1. CdCu2GeS2Te2 (Fmm2), neutral S self-interstitial, 32-atom supercell, elemental reference states: hybrid DFT (HSE06) (remark: doubtful: it includes the strain energy of another functional's geometry) energy of formation 1.5 eV
2. Al4BaO8Sr (Imm2), neutral vacancy on the O sublattice (site 3 of 3), 28-atom supercell, elemental reference states: SevenNet-0+D3(BJ) (machine-learned potential) energy of formation 6.9 eV
3. Cu3Mg4Rh (P4/mmm), neutral Rh-on-Cu antisite defect (site 1 of 3), 32-atom supercell, elemental reference states: PET-MAD-S 1.6 (machine-learned potential) energy of formation -1.2 eV
4. CuK2P (Cmcm), neutral vacancy on the P sublattice, 32-atom supercell, elemental reference states: SevenNet-0+D3(BJ) (machine-learned potential) energy of formation 3.0 eV
5. GaMnMoN (P-3m1), neutral Mo-on-Mn antisite defect, 32-atom supercell, elemental reference states: DFT-PBEsol energy of formation 0.6 eV
6. Ca2Ir4Ga3Sn (P-4m2), neutral Ga interstitial, 30-atom cell, from the pure elements: PET-MAD-S 1.6 (machine-learned potential) energy of formation 0.6 eV
7. zinc diarsenide (I4122), neutral As-on-Zn antisite defect, Zn-rich case, periodic cell with 24 atoms: hybrid DFT (HSE06) (remark: doubtful: it includes the strain energy of another functional's geometry) energy of formation 2.9 eV
8. GaIn3N6Sc2 (Pm), neutral In-on-Sc antisite defect (site 2 of 2), 24-atom supercell, elemental reference states: DFT (r2SCAN) energy of formation 4.4 eV
9. titanium monotelluride (P4/nmm), neutral vacancy on the Te sublattice, Ti-rich case, periodic cell with 32 atoms: DFT (r2SCAN) (remark: doubtful: it includes the strain energy of another functional's geometry) energy of formation 1.0 eV
10. HfO8SiSn2 (Immm), neutral vacancy on the O sublattice (next to 1 Si), 24-atom supercell, elemental reference states: DFT-PBEsol energy of formation 3.8 eV
11. Sc3Pt4In (R-3m), neutral Sc-on-In antisite, 32-atom cell, from the pure elements: DFT (r2SCAN) energy of formation -1.1 eV
12. CaPb4S5 (Immm), neutral vacancy on the Pb sublattice (site 1 of 2), 30-atom supercell, elemental reference states: SCAN (remark: doubtful: it includes the strain energy of another functional's geometry) energy of formation 2.7 eV
13. HfIrNiRh (Pmmm), neutral Rh-on-Ni antisite defect, 32-atom supercell, elemental reference states: DFT-PBEsol energy of formation -0.3 eV
14. Hf3Se6Te4Zr2 (P3m1), neutral vacancy on the Se sublattice (site 1 of 6), 45-atom supercell, elemental reference states: r2SCAN+D3(BJ) energy of formation 4.1 eV
15. Ga2HfZr (C2), neutral O interstitial, 32-atom supercell, elemental reference states: DFT (r2SCAN) energy of formation -4.0 eV
16. CaCoF5 (C2/c), neutral vacancy on the F sublattice (site 3 of 3), 28-atom supercell, elemental reference states: SOGGA (remark: not the ground state; doubtful: it includes the strain energy of another functional's geometry) energy of formation 2.4 eV
17. Hf3O8Zr (C2/m), neutral vacancy on the O sublattice (site 1 of 3), 36-atom supercell, elemental reference states: DFT-PBEsol (remark: doubtful: two programs disagree under PBEsol) energy of formation 6.9 eV
18. Ti6InBi (Pm-3), neutral Ti-on-In antisite, 32-atom cell, from the pure elements: DFT-PBEsol energy of formation 0.4 eV
19. Al6As5GaP2 (Imm2), neutral vacancy on the Al sublattice (site 1 of 6), 28-atom supercell, elemental reference states: DFT-PBEsol (remark: doubtful: the cell, or its vacuum, may be too small for this result) energy of formation 3.4 eV
20. AgGaSe3Zn (Cm), neutral Zn-on-Ga antisite defect, 36-atom supercell, elemental reference states: hybrid DFT (HSE06) (remark: doubtful: it includes the strain energy of another functional's geometry) energy of formation 0.7 eV
21. CdZnSSe (R3m), neutral Zn vacancy (site 2 of 4), 48-atom cell, from the pure elements: MACE-MPA-0 (machine-learned potential) energy of formation 2.8 eV
22. InN6Sc4Y (P3m1), neutral vacancy on the N sublattice (site 3 of 6), 36-atom supercell, elemental reference states: PET-OMat-S (machine-learned potential) energy of formation 3.4 eV
23. Al5As7In3P (Pm), neutral P self-interstitial, 32-atom supercell, elemental reference states: hybrid DFT (HSE06) (remark: doubtful: it includes the strain energy of another functional's geometry) energy of formation 3.3 eV
24. Se10Sn3Ta2 (P-3m1), neutral Li interstitial, 45-atom supercell, elemental reference states: PET-OMat-S (machine-learned potential) (remark: doubtful: it includes the strain energy of another functional's geometry) energy of formation -1.4 eV
25. Al4N3P (Cmc21), neutral vacancy on the N sublattice (site 1 of 2), 48-atom supercell, elemental reference states: DFT-PBEsol energy of formation 4.0 eV
26. Al3As2GaSb2 (P-4m2), neutral Al-on-As antisite defect, 32-atom supercell, elemental reference states: vdW-DF-cx (remark: doubtful: it includes the strain energy of another functional's geometry) energy of formation 3.0 eV
27. Ge3S2Se3Sn2 (Cm), neutral vacancy on the Ge sublattice (next to 2 S and 4 Se), 30-atom supercell, elemental reference states: hybrid DFT (HSE06) (remark: doubtful: it includes the strain energy of another functional's geometry) energy of formation -0.1 eV
28. HfZrTi2As2 (I4mm), neutral Ti-on-Zr antisite, 30-atom cell, from the pure elements: DFT (r2SCAN) energy of formation 0.6 eV
29. AgAu9Mg2 (P4/mmm), neutral Ag self-interstitial, 48-atom supercell, elemental reference states: DFT-PBEsol energy of formation 3.6 eV
30. Pb2FeTaO6 (Amm2), neutral O vacancy (next to 2 Ta), 30-atom cell, from the pure elements: DFT-PBEsol (remark: not the ground state) energy of formation 4.5 eV
31. Co2CuY5 (Fmmm), neutral B interstitial, 32-atom supercell, elemental reference states: DFT (LDA) (remark: doubtful: it includes the strain energy of another functional's geometry) energy of formation -0.1 eV
32. MnRh2Zr (Fm-3m), neutral Rh-on-Zr antisite defect, 32-atom supercell, elemental reference states: MACE-MPA-0 (machine-learned potential) energy of formation 2.6 eV